First-principles data

With DFT (PBE), we obtain for ordered Sn0.375Si0.625 (R3m) ((0001)-plane biaxial strain: +2%) an energy relative to the unstrained cell of 8.701 meV/atom and a mean in-plane stress, positive in tension of 2.594 GPa.
Calculations on C3Ge2Si4Zr (R3m) (at 8 GPa) with LAK yield a density of states within about 0.2 eV of the Fermi level of 0.199 states/eV per atom.